## trigonal InGeSe3 (space group #162)
DD-RSH-CAM with spin-orbit coupling results
computed excess of the least direct gap over the band gap by DD-RSH-CAM: 0.34 eV

## tetragonal LiBaAl3N4 (space group #84)
DD-RSH-CAM with spin-orbit coupling results
computed excess of the least direct gap over the band gap by DD-RSH-CAM: 0.11 eV